Relaxed structures from a DFT study of F on As's site in InAl3As4 (P-43m)

They can include metastable forms and reference structures, such as a clean host or a free molecule. Learned potentials proposed many of the starting structures, and made any amorphous part.

A periodic cell (Al18As23FIn6, charge +2), relaxed in HSE06:
48
Lattice="-5.7807 -5.7807 5.7807 -5.7807 5.7807 5.7807 -5.7807 0 -11.5614" pbc="T T T"
As -7.302 -1.507 -10.02
As -7.304 1.466 -7.222
Al -8.31 -2.562 -6.187
In -11.577 -0.014 -5.759
In -5.818 -0.028 -5.701
Al -8.658 2.916 -5.742
As -12.915 -1.664 -4.261
As -10.047 1.492 -4.309
As -7.346 -1.569 -4.218
F -10.22 -4.403 -3.341
Al -8.715 0.015 -2.875
Al -2.949 0.008 -2.912
Al -11.509 2.88 -2.93
Al -11.446 -3.072 -2.748
As -15.763 -1.535 -1.559
As -12.994 1.434 -1.58
As -7.32 -4.242 -1.47
As -10.047 -1.526 -1.479
As -4.293 -1.515 -1.512
As -7.309 1.501 -1.508
As -10.118 4.271 -1.456
In -11.571 -0.04 0.041
In -5.804 -0.015 -0.025
Al -8.674 2.881 0.009
Al -8.678 -2.875 0.06
As -10.134 -4.236 1.53
As -7.268 -1.501 1.523
As -10.053 1.476 1.494
As -4.306 1.513 1.457
As -7.314 4.29 1.508
As -13.218 -1.357 1.56
Al -5.735 -2.93 2.816
Al -11.651 -2.819 2.908
Al -8.668 -0.006 2.902
Al -2.913 0.07 2.857
Al -11.545 2.834 2.896
Al -5.802 2.875 2.86
Al -14.631 0.128 3.043
As -7.308 -4.221 4.222
As -4.315 -1.461 4.211
As -10.062 -1.506 4.272
As -7.27 1.49 4.283
In -6.052 5.5 5.459
Al -8.676 -2.878 5.788
In -11.592 -0.035 5.755
Al -8.68 2.872 5.755
As -10.031 1.44 7.235
Al -8.6 -0.065 8.578

A periodic cell (Al18As23FIn6, charge +1, net moment 1 μB), relaxed in HSE06:
48
Lattice="-5.7807 -5.7807 5.7807 -5.7807 5.7807 5.7807 -5.7807 0 -11.5614" pbc="T T T"
In -5.916 0.143 -11.399
As -7.407 1.459 -7.218
As -10.088 -1.66 -7.107
In -5.759 0.002 -5.821
Al -8.752 2.93 -5.754
Al -8.524 -3.041 -5.669
F -8.989 -4.391 -4.414
As -7.25 -1.497 -4.278
As -10.103 1.509 -4.268
Al -8.688 -0.001 -2.933
Al -2.913 0.002 -2.882
Al -11.554 2.94 -2.89
Al -5.797 2.884 -2.893
Al -11.866 -2.833 -2.821
As -10.01 4.433 -1.659
As -10.057 -1.621 -1.633
As -7.259 -4.234 -1.525
As -4.286 -1.477 -1.477
As -13.02 1.484 -1.527
As -7.312 1.496 -1.521
As -15.935 -1.381 -1.378
In -11.495 -0.058 -0.088
Al -8.681 2.964 -0.079
Al -8.687 -2.913 -0.009
In -5.816 0.02 0.023
As -13.021 -1.513 1.438
As -10.06 1.525 1.424
As -10.077 -4.281 1.496
As -7.316 -1.504 1.506
As -7.314 4.296 1.5
As -1.575 -1.498 1.573
As -4.341 1.494 1.594
Al -14.29 0.131 2.714
Al -5.829 -2.89 2.929
Al -8.697 0.025 2.869
Al -11.515 2.912 2.882
Al -3.003 -0.081 2.994
Al -5.832 2.945 2.955
As -7.362 -4.238 4.305
As -10.098 -1.486 4.267
As -7.314 1.501 4.304
Al -8.78 -2.895 5.81
In -11.586 0.002 5.78
In -5.813 -0.011 5.803
Al -8.701 2.898 5.797
As -7.419 -1.448 7.273
As -10.117 1.529 7.296
Al -8.761 0.047 8.718

A periodic cell (Al18As23FIn6), relaxed in HSE06:
48
Lattice="-5.7807 -5.7807 5.7807 -5.7807 5.7807 5.7807 -5.7807 0 -11.5614" pbc="T T T"
As -7.433 1.494 -7.267
As -10.115 -1.677 -7.085
In -5.783 0.043 -5.868
Al -8.784 2.961 -5.805
Al -8.482 -3.037 -5.695
In -11.648 -5.245 -5.229
As -7.232 -1.482 -4.294
As -10.098 1.513 -4.288
Al -11.772 -3.15 -3.142
Al -8.72 -0.035 -2.938
Al -2.906 0.003 -2.861
Al -5.797 2.864 -2.91
Al -11.567 2.959 -2.936
As -10.116 -1.711 -1.736
As -10.009 4.436 -1.673
As -13.003 1.48 -1.565
As -7.246 -4.234 -1.517
As -4.302 -1.476 -1.47
As -7.325 1.478 -1.531
As -16.043 -1.235 -1.222
In -11.49 -0.114 -0.162
Al -8.714 -2.893 -0.05
Al -8.683 2.962 -0.083
In -5.817 0.039 0.053
F -14.591 1.366 1.338
As -13.01 -1.542 1.413
As -10.076 1.496 1.391
As -10.064 -4.291 1.481
As -7.328 -1.512 1.503
As -1.561 -1.445 1.529
As -7.313 4.289 1.515
As -4.345 1.524 1.632
Al -14.238 0.107 2.714
Al -8.704 0.029 2.868
Al -11.512 2.906 2.867
Al -5.865 -2.921 2.956
Al -3.01 -0.112 3.012
Al -5.81 3.007 3.033
As -10.12 -1.486 4.26
As -7.319 1.507 4.313
As -7.352 -4.288 4.353
Al -8.781 -2.885 5.794
In -11.577 0.008 5.804
In -5.856 -0.037 5.841
Al -8.698 2.914 5.815
As -7.44 -1.487 7.319
As -10.106 1.528 7.325
Al -8.792 0 8.765

A periodic cell (Al18As23FIn6, charge -1, net moment 1 μB), relaxed in HSE06 with forces of up to 0.25 eV/Å left:
48
Lattice="-5.7807 -5.7807 5.7807 -5.7807 5.7807 5.7807 -5.7807 0 -11.5614" pbc="T T T"
As -7.199 -1.306 -10.124
As -10.086 -1.589 -7.205
As -7.432 1.497 -7.241
In -5.87 -0.033 -5.821
Al -8.804 2.944 -5.792
Al -8.847 -3.269 -5.666
In -11.392 -4.996 -5.358
As -7.398 -1.603 -4.357
As -10.124 1.513 -4.264
Al -11.793 -3.114 -3.109
Al -5.805 -2.86 -2.925
Al -8.731 -0.062 -2.949
Al -2.894 -0.005 -2.864
Al -5.782 2.832 -2.904
Al -11.618 2.969 -2.935
As -10.145 -1.691 -1.702
As -10.04 4.39 -1.616
As -4.307 -1.489 -1.491
As -13.065 1.512 -1.526
As -7.344 1.473 -1.536
As -7.209 -4.249 -1.432
As -16.023 -1.273 -1.278
In -11.539 -0.088 -0.144
Al -8.694 2.946 -0.056
Al -8.744 -2.903 -0.042
In -5.816 0.035 0.024
As -12.996 -1.591 1.437
As -10.11 1.508 1.414
As -10.084 -4.338 1.475
As -7.357 -1.493 1.478
As -7.289 4.281 1.516
F -14.485 1.235 1.601
As -4.327 1.538 1.562
Al -5.865 -2.862 2.925
Al -2.957 -0.063 2.923
Al -14.16 -0.01 2.874
Al -8.713 0.049 2.863
Al -5.78 2.98 3.005
As -10.116 -1.477 4.248
As -7.333 -4.265 4.314
As -7.325 1.531 4.299
Al -8.75 -2.87 5.76
In -5.827 -0.02 5.782
Al -8.636 2.982 5.829
In -11.51 0.02 5.858
As -7.42 -1.456 7.279
As -10.052 1.579 7.341
Al -8.76 0.002 8.756

A periodic cell (Al18As23FIn6, charge -2), relaxed in HSE06 with forces of up to 0.42 eV/Å left:
48
Lattice="-5.7807 -5.7807 5.7807 -5.7807 5.7807 5.7807 -5.7807 0 -11.5614" pbc="T T T"
As -7.054 -1.254 -10.2
As -7.374 1.502 -7.234
Al -8.887 -3.108 -6.004
In -5.858 -0.067 -5.781
Al -8.764 2.954 -5.823
In -11.112 -4.619 -5.343
As -7.425 -1.664 -4.374
As -10.054 1.507 -4.293
F -9.59 -4.914 -3.364
Al -11.808 -3.103 -3.157
Al -11.571 2.952 -2.989
Al -5.81 -2.893 -2.926
Al -8.719 -0.092 -2.947
Al -2.835 0.015 -2.861
Al -5.785 2.855 -2.928
As -10.168 -1.67 -1.685
As -12.991 1.514 -1.606
As -4.264 -1.505 -1.519
As -7.305 1.448 -1.544
As -7.192 -4.288 -1.418
As -10.054 4.17 -1.416
As -15.982 -1.258 -1.286
Al -8.735 -2.901 -0.069
In -11.545 -0.059 -0.113
In -5.747 0.033 0
Al -8.641 2.824 0.047
As -7.351 -1.463 1.428
As -10.061 -4.33 1.48
As -13.04 -1.531 1.47
As -10.088 1.452 1.488
As -4.263 1.574 1.509
As -7.241 4.271 1.521
Al -2.835 0.001 2.807
Al -5.862 -2.83 2.854
Al -8.678 0.02 2.896
Al -5.7 2.995 3.002
Al -14.26 -0.199 3.139
As -10.095 -1.495 4.247
As -4.308 -1.426 4.162
As -7.234 -4.258 4.303
As -7.284 1.55 4.27
Al -8.675 -2.86 5.72
In -5.794 0.009 5.766
Al -8.549 3.016 5.836
In -11.456 0.028 5.87
As -7.418 -1.4 7.255
As -10.011 1.622 7.322
Al -8.75 0.024 8.736

A periodic cell (Al18As23FIn6, charge -4), relaxed in HSE06 with forces of up to 0.17 eV/Å left:
48
Lattice="-5.7807 -5.7807 5.7807 -5.7807 5.7807 5.7807 -5.7807 0 -11.5614" pbc="T T T"
Al -8.648 -0.1 -8.657
As -9.987 -1.654 -7.27
As -7.308 1.498 -7.327
In -5.857 -0.101 -5.875
Al -8.699 2.861 -5.804
In -11.239 -5.259 -5.481
Al -8.9 -3.378 -5.411
F -10.169 -2.437 -4.389
As -12.945 4.346 -4.36
As -7.288 -1.619 -4.305
As -10.082 1.427 -4.298
As -13.055 -1.659 -4.224
Al -11.188 -3.391 -3.115
Al -5.875 2.902 -2.988
Al -5.783 -2.901 -2.863
Al -14.428 -0.11 -2.863
Al -8.69 -0.114 -2.909
Al -2.905 0.009 -2.92
Al -11.576 2.863 -2.902
As -10.01 4.342 -1.643
As -7.276 -4.295 -1.485
As -10.092 -1.612 -1.513
As -4.243 -1.521 -1.49
As -13.098 1.49 -1.514
As -7.32 1.475 -1.539
In -11.643 -0.101 -0.058
Al -8.745 2.897 -0.072
Al -8.67 -2.903 -0.004
In -5.792 -0.001 -0.014
As -10.126 -4.327 1.441
As -7.29 -1.511 1.511
As -13.228 -1.434 1.541
As -10.11 1.462 1.464
As -4.268 1.474 1.505
As -7.306 4.228 1.483
Al -14.766 0.58 2.609
Al -5.785 -2.913 2.914
Al -8.691 0.009 2.884
Al -5.759 2.892 2.928
As -10.105 -1.539 4.233
As -7.293 -4.336 4.265
As -7.267 1.463 4.298
As -4.38 4.334 4.382
Al -8.662 -2.905 5.746
In -5.782 -0.176 5.774
In -11.559 -0.011 5.782
Al -8.605 2.898 5.832
As -10.027 1.469 7.303

A periodic cell (Al18As23FIn6, charge -3, net moment 1 μB), relaxed in HSE06 with forces of up to 0.17 eV/Å left:
48
Lattice="-5.7807 -5.7807 5.7807 -5.7807 5.7807 5.7807 -5.7807 0 -11.5614" pbc="T T T"
Al -8.678 -0.113 -8.648
As -7.316 1.489 -7.337
As -9.994 -1.67 -7.246
As -10.192 4.395 -7.107
In -5.816 -0.09 -5.899
Al -8.716 2.862 -5.821
Al -8.837 -3.331 -5.388
In -11.354 -5.28 -5.285
F -10.176 -2.492 -4.383
As -7.266 -1.595 -4.316
As -10.077 1.435 -4.289
As -4.316 1.43 -4.329
As -12.997 4.294 -4.323
Al -11.458 -3.174 -3.2
Al -5.82 2.856 -2.951
Al -8.689 -0.117 -2.915
Al -2.878 0 -2.89
Al -11.569 2.868 -2.887
Al -14.473 -0.066 -2.811
As -9.974 4.374 -1.695
As -10.104 -1.653 -1.555
As -7.28 -4.304 -1.528
As -4.25 -1.521 -1.49
As -13.091 1.497 -1.479
As -7.322 1.463 -1.536
In -11.594 -0.103 -0.081
Al -8.726 2.92 -0.086
Al -8.678 -2.931 -0.023
In -5.791 -0.002 0.001
As -10.089 1.471 1.442
As -13.12 -1.529 1.491
As -7.297 -1.531 1.496
As -4.284 1.483 1.533
As -7.298 4.237 1.49
Al -14.522 0.394 2.462
Al -5.798 -2.921 2.927
Al -8.686 0.002 2.866
Al -11.547 2.881 2.899
Al -5.76 2.924 2.96
As -10.095 -1.531 4.243
As -7.266 -4.347 4.314
As -7.278 1.468 4.287
Al -8.683 -2.923 5.747
In -5.767 -0.132 5.748
In -11.57 -0.01 5.773
Al -8.633 2.878 5.821
As -7.341 -1.556 7.295
As -10.051 1.469 7.308

A periodic cell (Al18As23FIn6, charge +2), relaxed in DD-RSH-CAM with forces of up to 0.32 eV/Å left:
48
Lattice="-5.7807 -5.7807 5.7807 -5.7807 5.7807 5.7807 -5.7807 0 -11.5614" pbc="T T T"
As -7.302 -1.508 -10.014
As -7.303 1.469 -7.226
Al -8.32 -2.572 -6.18
In -11.578 -0.015 -5.758
In -5.819 -0.03 -5.697
Al -8.655 2.917 -5.743
As -12.915 -1.671 -4.256
As -10.043 1.495 -4.307
As -7.354 -1.578 -4.213
F -10.22 -4.404 -3.346
Al -8.716 0.014 -2.876
Al -2.948 0.011 -2.91
Al -11.509 2.88 -2.93
Al -11.44 -3.08 -2.755
As -15.758 -1.535 -1.56
As -12.997 1.434 -1.583
As -7.327 -4.239 -1.477
As -10.045 -1.532 -1.486
As -4.289 -1.518 -1.516
As -7.312 1.505 -1.512
As -10.116 4.271 -1.462
In -11.572 -0.043 0.04
In -5.805 -0.015 -0.026
Al -8.674 2.884 0.007
Al -8.678 -2.875 0.059
As -10.131 -4.23 1.535
As -7.271 -1.505 1.528
As -10.049 1.479 1.495
As -4.303 1.517 1.46
As -7.318 4.287 1.512
As -13.226 -1.357 1.564
Al -5.734 -2.931 2.816
Al -11.653 -2.815 2.907
Al -8.668 -0.006 2.903
Al -2.914 0.07 2.857
Al -11.544 2.833 2.895
Al -5.801 2.878 2.862
Al -14.639 0.134 3.036
As -7.309 -4.216 4.222
As -4.314 -1.465 4.209
As -10.059 -1.509 4.269
As -7.273 1.494 4.281
In -6.039 5.511 5.471
Al -8.675 -2.877 5.788
In -11.595 -0.034 5.753
Al -8.678 2.875 5.757
As -10.026 1.442 7.237
Al -8.597 -0.067 8.576

A periodic cell (Al18As23FIn6, charge +1, net moment 1 μB), relaxed in DD-RSH-CAM with forces of up to 0.13 eV/Å left:
48
Lattice="-5.7807 -5.7807 5.7807 -5.7807 5.7807 5.7807 -5.7807 0 -11.5614" pbc="T T T"
As -7.355 -1.495 -9.986
As -7.412 1.462 -7.22
As -10.079 -1.671 -7.102
In -5.76 -0.002 -5.823
Al -8.756 2.93 -5.752
In -11.684 -5.637 -5.618
Al -8.538 -3.059 -5.649
F -8.977 -4.386 -4.411
As -7.255 -1.503 -4.277
As -10.102 1.512 -4.259
Al -8.685 -0.001 -2.933
Al -2.913 0.005 -2.879
Al -11.555 2.943 -2.884
Al -5.804 2.885 -2.895
Al -11.862 -2.837 -2.821
As -10.004 4.436 -1.669
As -10.052 -1.627 -1.643
As -7.266 -4.233 -1.532
As -4.279 -1.484 -1.477
As -13.027 1.492 -1.525
As -7.317 1.5 -1.52
As -15.929 -1.382 -1.385
In -11.493 -0.059 -0.092
Al -8.685 2.97 -0.082
Al -8.69 -2.914 -0.011
In -5.817 0.016 0.023
As -13.031 -1.507 1.441
As -10.056 1.529 1.425
As -10.077 -4.278 1.499
As -7.322 -1.509 1.509
As -7.319 4.293 1.504
As -4.338 1.495 1.598
Al -14.306 0.151 2.696
Al -5.826 -2.885 2.931
Al -8.698 0.025 2.87
Al -11.514 2.913 2.882
Al -3.006 -0.083 2.997
Al -5.831 2.947 2.954
As -7.358 -4.234 4.306
As -10.097 -1.493 4.261
As -7.311 1.5 4.299
Al -8.78 -2.897 5.81
In -11.59 0.001 5.777
In -5.807 -0.016 5.804
Al -8.693 2.896 5.799
As -7.42 -1.454 7.276
As -10.116 1.534 7.297
Al -8.759 0.051 8.715

A periodic cell (Al18As23FIn6), relaxed in DD-RSH-CAM with forces of up to 0.35 eV/Å left:
48
Lattice="-5.7807 -5.7807 5.7807 -5.7807 5.7807 5.7807 -5.7807 0 -11.5614" pbc="T T T"
Al -8.791 -0.113 -8.548
As -7.435 1.5 -7.272
As -10.111 -1.683 -7.085
In -5.785 0.042 -5.869
Al -8.785 2.962 -5.805
Al -8.488 -3.044 -5.69
In -11.634 -5.247 -5.23
As -7.237 -1.487 -4.292
As -10.096 1.517 -4.285
Al -11.764 -3.151 -3.142
Al -8.72 -0.035 -2.939
Al -2.905 0.003 -2.86
Al -5.798 2.865 -2.911
Al -11.568 2.96 -2.935
As -10.111 -1.715 -1.741
As -10.006 4.436 -1.679
As -13.008 1.484 -1.566
As -7.252 -4.231 -1.522
As -4.299 -1.479 -1.472
As -7.329 1.482 -1.534
As -16.043 -1.236 -1.223
In -11.488 -0.115 -0.163
Al -8.685 2.964 -0.085
Al -8.715 -2.892 -0.05
In -5.816 0.041 0.055
F -14.595 1.364 1.336
As -13.015 -1.543 1.415
As -10.073 1.5 1.393
As -10.061 -4.29 1.485
As -7.331 -1.516 1.507
As -1.56 -1.444 1.529
As -7.316 4.285 1.517
As -4.34 1.528 1.638
Al -14.245 0.113 2.707
Al -8.704 0.029 2.868
Al -11.512 2.906 2.867
Al -5.864 -2.921 2.957
Al -5.81 3.008 3.034
As -10.117 -1.49 4.256
As -7.32 1.51 4.31
As -7.351 -4.289 4.354
Al -8.779 -2.885 5.795
In -11.578 0.009 5.803
In -5.856 -0.039 5.842
Al -8.696 2.915 5.815
As -7.443 -1.491 7.326
As -10.102 1.533 7.327
Al -8.793 0.001 8.766

A periodic cell (Al18As23FIn6, charge -1, net moment 1 μB), relaxed in DD-RSH-CAM with forces of up to 0.53 eV/Å left:
48
Lattice="-5.7807 -5.7807 5.7807 -5.7807 5.7807 5.7807 -5.7807 0 -11.5614" pbc="T T T"
As -7.201 -1.308 -10.123
As -10.079 -1.595 -7.206
As -7.434 1.503 -7.246
In -5.871 -0.033 -5.821
Al -8.806 2.945 -5.793
Al -8.849 -3.272 -5.659
In -11.387 -5.007 -5.354
As -7.402 -1.606 -4.355
As -10.121 1.516 -4.26
Al -11.787 -3.116 -3.111
Al -5.806 -2.859 -2.926
Al -8.731 -0.062 -2.949
Al -2.892 -0.006 -2.863
Al -5.783 2.832 -2.905
Al -11.618 2.969 -2.934
As -10.141 -1.696 -1.707
As -10.037 4.391 -1.623
As -4.305 -1.492 -1.494
As -13.07 1.519 -1.526
As -7.348 1.476 -1.539
As -7.215 -4.246 -1.437
As -16.023 -1.271 -1.277
In -11.538 -0.087 -0.146
Al -8.695 2.948 -0.059
Al -8.745 -2.903 -0.042
In -5.816 0.036 0.026
As -13 -1.592 1.438
As -10.107 1.513 1.416
As -10.081 -4.337 1.479
As -7.361 -1.497 1.481
As -7.292 4.277 1.518
F -14.489 1.234 1.598
As -4.322 1.543 1.567
Al -5.864 -2.862 2.927
Al -2.957 -0.063 2.924
Al -14.165 -0.005 2.867
Al -8.714 0.05 2.863
Al -5.781 2.982 3.007
As -10.113 -1.481 4.244
As -7.331 -4.267 4.315
As -7.327 1.533 4.297
Al -8.749 -2.871 5.759
In -5.825 -0.022 5.782
Al -8.635 2.982 5.828
In -11.51 0.021 5.858
As -7.422 -1.46 7.284
As -10.048 1.584 7.345
Al -8.759 0.004 8.758

A periodic cell (Al18As23FIn6, charge -2), relaxed in DD-RSH-CAM with forces of up to 0.17 eV/Å left:
48
Lattice="-5.7807 -5.7807 5.7807 -5.7807 5.7807 5.7807 -5.7807 0 -11.5614" pbc="T T T"
As -7.059 -1.255 -10.188
As -7.374 1.511 -7.233
Al -8.89 -3.104 -5.99
In -5.855 -0.063 -5.778
Al -8.763 2.951 -5.816
In -11.115 -4.646 -5.331
As -7.426 -1.662 -4.368
As -10.053 1.508 -4.286
F -9.568 -4.962 -3.411
Al -11.807 -3.093 -3.15
Al -11.569 2.95 -2.982
Al -5.812 -2.893 -2.925
Al -8.717 -0.091 -2.943
Al -2.836 0.013 -2.86
Al -5.783 2.85 -2.925
As -10.164 -1.672 -1.685
As -13.001 1.524 -1.604
As -4.263 -1.507 -1.52
As -7.31 1.451 -1.544
As -7.202 -4.29 -1.431
As -10.05 4.175 -1.421
As -15.973 -1.26 -1.289
Al -8.733 -2.904 -0.071
In -11.546 -0.053 -0.114
In -5.746 0.036 0.005
Al -8.642 2.828 0.045
As -7.356 -1.467 1.43
As -10.055 -4.326 1.484
As -13.033 -1.538 1.471
As -10.083 1.458 1.491
As -4.259 1.58 1.513
As -7.244 4.272 1.524
Al -2.839 0.008 2.815
Al -5.861 -2.827 2.855
Al -8.678 0.021 2.895
Al -5.702 2.996 3.002
Al -14.268 -0.198 3.113
As -10.093 -1.494 4.239
As -4.304 -1.43 4.165
As -7.236 -4.255 4.304
As -7.285 1.55 4.269
Al -8.679 -2.855 5.72
In -5.793 0.009 5.769
Al -8.549 3.016 5.834
In -11.461 0.031 5.862
As -7.421 -1.402 7.258
As -10.015 1.628 7.319
Al -8.75 0.032 8.731

A periodic cell (Al18As23FIn6, charge -4), relaxed in DD-RSH-CAM:
48
Lattice="-5.7807 -5.7807 5.7807 -5.7807 5.7807 5.7807 -5.7807 0 -11.5614" pbc="T T T"
Al -8.652 -0.09 -8.645
As -9.985 -1.656 -7.261
As -7.297 1.513 -7.337
In -5.866 -0.096 -5.869
Al -8.695 2.86 -5.802
In -11.258 -5.288 -5.501
Al -8.931 -3.378 -5.384
F -10.163 -2.467 -4.379
As -7.299 -1.623 -4.297
As -10.079 1.429 -4.297
As -12.953 4.345 -4.348
As -13.05 -1.663 -4.226
Al -11.161 -3.387 -3.141
Al -5.877 2.903 -2.982
Al -14.414 -0.098 -2.867
Al -8.688 -0.108 -2.906
Al -2.907 0.008 -2.921
Al -11.572 2.857 -2.898
As -10.014 4.344 -1.64
As -7.285 -4.29 -1.49
As -10.088 -1.614 -1.52
As -4.245 -1.524 -1.497
As -13.109 1.507 -1.502
As -7.32 1.473 -1.536
In -11.64 -0.094 -0.062
Al -8.744 2.899 -0.076
Al -8.673 -2.902 -0.002
In -5.788 0 -0.013
As -10.126 -4.321 1.45
As -7.289 -1.513 1.512
As -13.225 -1.432 1.543
As -10.102 1.467 1.462
As -4.273 1.475 1.513
As -7.31 4.228 1.485
Al -14.759 0.568 2.613
Al -5.775 -2.912 2.908
Al -8.693 0.008 2.88
Al -11.564 2.877 2.914
Al -5.766 2.892 2.929
As -10.097 -1.543 4.232
As -7.292 -4.331 4.257
As -7.273 1.459 4.294
As -4.369 4.333 4.369
Al -8.664 -2.912 5.75
In -5.782 -0.169 5.775
In -11.562 -0.012 5.777
Al -8.602 2.901 5.825
As -10.022 1.468 7.293

A periodic cell (Al18As23FIn6, charge -3, net moment 1 μB), relaxed in DD-RSH-CAM:
48
Lattice="-5.7807 -5.7807 5.7807 -5.7807 5.7807 5.7807 -5.7807 0 -11.5614" pbc="T T T"
Al -8.686 -0.105 -8.635
As -7.312 1.507 -7.354
As -9.999 -1.669 -7.234
As -10.172 4.388 -7.116
In -5.83 -0.078 -5.896
Al -8.707 2.857 -5.811
Al -8.864 -3.333 -5.358
In -11.374 -5.303 -5.313
F -10.169 -2.515 -4.374
As -7.273 -1.603 -4.314
As -10.075 1.433 -4.285
As -4.313 1.434 -4.321
As -13.008 4.296 -4.312
Al -11.438 -3.182 -3.242
Al -5.823 2.856 -2.953
Al -8.683 -0.116 -2.914
Al -2.881 -0.004 -2.893
Al -11.569 2.862 -2.886
Al -14.46 -0.05 -2.81
As -9.985 4.375 -1.689
As -10.096 -1.661 -1.569
As -7.278 -4.3 -1.533
As -4.248 -1.522 -1.486
As -13.097 1.513 -1.459
As -7.316 1.459 -1.535
In -11.582 -0.103 -0.089
Al -8.72 2.922 -0.093
Al -8.681 -2.934 -0.027
In -5.79 -0.002 0.01
As -10.084 1.479 1.438
As -13.114 -1.519 1.493
As -7.301 -1.54 1.498
As -4.282 1.489 1.542
As -7.299 4.238 1.489
Al -14.518 0.38 2.477
Al -5.792 -2.918 2.926
Al -8.689 0.002 2.856
Al -11.543 2.883 2.898
Al -5.766 2.926 2.96
As -10.088 -1.536 4.232
As -7.276 -4.338 4.305
As -7.286 1.468 4.279
Al -8.687 -2.918 5.751
In -5.778 -0.123 5.753
In -11.566 -0.014 5.769
Al -8.63 2.877 5.819
As -7.342 -1.56 7.302
As -10.049 1.471 7.305

A periodic cell (Al18As23FIn6, charge +1, net moment 1 μB), relaxed in HSE06:
48
Lattice="-5.7807 -5.7807 5.7807 -5.7807 5.7807 5.7807 -5.7807 0 -11.5614" pbc="T T T"
As -7.172 -1.381 -10.139
As -7.306 1.484 -7.228
Al -8.587 -2.826 -6.079
Al -8.679 2.941 -5.776
In -5.85 -0.057 -5.72
As -12.893 -1.652 -4.301
As -7.404 -1.613 -4.279
As -10.046 1.51 -4.316
F -10.19 -4.389 -3.205
Al -11.535 2.93 -2.971
Al -8.711 -0.001 -2.908
Al -2.924 0.014 -2.93
Al -11.452 -3.044 -2.746
As -13.01 1.464 -1.63
As -7.301 -4.242 -1.471
As -10.06 -1.497 -1.477
As -4.286 -1.503 -1.542
As -7.309 1.506 -1.539
As -10.11 4.264 -1.467
In -17.19 0.137 -0.138
Al -8.687 -2.872 0.034
In -11.598 0.008 0.018
In -5.777 0.016 -0.044
Al -8.662 2.888 -0.005
As -4.258 1.537 1.445
As -10.139 -4.245 1.499
As -7.271 -1.481 1.476
As -13.216 -1.355 1.546
As -10.055 1.5 1.49
As -7.287 4.301 1.482
Al -5.755 -2.902 2.792
Al -2.848 0.051 2.813
Al -11.637 -2.813 2.884
Al -8.655 0.01 2.883
Al -11.572 2.862 2.873
Al -5.78 2.895 2.85
Al -14.622 0.131 3.048
As -4.282 -1.462 4.149
As -7.274 -4.251 4.188
As -10.042 -1.497 4.249
As -7.257 1.51 4.265
Al -8.625 -2.887 5.732
Al -8.613 2.949 5.737
In -11.537 0 5.759
In -5.752 -0.013 5.75
As -9.979 1.497 7.223
Al -8.581 -0.078 8.555
As -10.001 -1.504 9.977

A periodic cell (Al18As23FIn6, charge +1, net moment 1 μB), relaxed in DD-RSH-CAM:
48
Lattice="-5.7807 -5.7807 5.7807 -5.7807 5.7807 5.7807 -5.7807 0 -11.5614" pbc="T T T"
As -7.173 -1.383 -10.138
As -7.303 1.485 -7.229
Al -8.589 -2.829 -6.078
Al -8.674 2.944 -5.776
In -5.853 -0.062 -5.718
As -12.886 -1.664 -4.296
As -7.407 -1.62 -4.277
As -10.044 1.513 -4.319
F -10.191 -4.387 -3.187
Al -11.534 2.93 -2.97
Al -8.711 0 -2.911
Al -2.928 0.015 -2.929
Al -11.433 -3.064 -2.751
As -13.011 1.464 -1.632
As -7.305 -4.24 -1.477
As -10.056 -1.501 -1.482
As -4.286 -1.505 -1.541
As -7.312 1.507 -1.541
As -10.109 4.267 -1.471
In -17.186 0.141 -0.132
Al -8.685 -2.872 0.034
In -11.6 0.003 0.013
In -5.777 0.019 -0.043
Al -8.662 2.893 -0.007
As -4.255 1.54 1.45
As -10.141 -4.242 1.5
As -7.272 -1.482 1.477
As -10.053 1.498 1.484
As -7.29 4.304 1.485
As -13.225 -1.347 1.552
Al -5.753 -2.903 2.792
Al -2.846 0.051 2.816
Al -11.642 -2.809 2.884
Al -8.655 0.012 2.883
Al -11.569 2.86 2.871
Al -5.782 2.897 2.851
Al -14.645 0.152 3.041
As -4.281 -1.463 4.148
As -7.274 -4.251 4.188
As -10.04 -1.498 4.247
As -7.257 1.511 4.264
Al -8.624 -2.887 5.732
Al -8.613 2.947 5.737
In -11.541 0 5.755
In -5.753 -0.016 5.752
As -9.977 1.494 7.223
Al -8.577 -0.082 8.554
As -10 -1.504 9.977

A periodic cell (Al18As23FIn6, charge -1, atomic moments summing to 0.4 μB), relaxed in r2SCAN with forces of up to 0.16 eV/Å left:
48
Lattice="-5.7807 -5.7807 5.7807 -5.7807 5.7807 5.7807 -5.7807 0 -11.5614" pbc="T T T"
Al -8.755 -0.089 -8.574
As -7.386 1.484 -7.258
As -10.096 -1.64 -7.134
Al -8.391 -2.906 -5.795
In -5.711 0.053 -5.84
Al -8.743 2.942 -5.818
In -11.37 -5.354 -4.989
F -8.682 -4.179 -4.55
As -7.197 -1.422 -4.286
As -10.071 1.515 -4.294
Al -11.768 -3.091 -3.118
Al -8.713 -0.024 -2.921
Al -11.56 2.931 -2.93
Al -5.819 2.881 -2.905
Al -2.852 0.023 -2.805
As -10.113 -1.678 -1.695
As -7.393 -4.316 -1.618
As -13.005 1.47 -1.607
As -10.013 4.331 -1.598
As -4.3 -1.503 -1.486
As -7.328 1.482 -1.504
As -16.003 -1.31 -1.286
Al -8.691 -2.909 -0.056
In -11.535 -0.109 -0.12
In -5.803 0.011 0.049
Al -8.707 2.917 -0.015
As -13.069 -1.524 1.449
As -10.025 -4.264 1.529
As -7.319 -1.53 1.519
As -1.55 -1.465 1.535
As -10.098 1.469 1.453
As -7.316 4.281 1.531
As -4.323 1.511 1.605
Al -14.599 0.118 2.505
Al -8.711 -0.006 2.888
Al -11.576 2.874 2.892
Al -5.865 -2.953 2.976
Al -5.793 2.978 3.006
As -10.11 -1.518 4.284
As -7.316 1.496 4.299
As -7.218 -4.366 4.474
In -11.643 0.013 5.743
Al -8.723 -2.918 5.79
In -5.84 -0.028 5.838
Al -8.691 2.903 5.811
As -7.443 -1.46 7.309
As -10.142 1.521 7.289
Al -8.816 0.004 8.729
